Q: What does r2SCAN give for Mg₃Rh (P6₃cm)?
A: The density ρ is 3.96 g cm⁻³, the energy above the convex hull of competing phases is 4 meV per atom, the cohesive energy per atom is 2.98 eV/atom and the density of states at the Fermi level is 0.41 per eV per atom.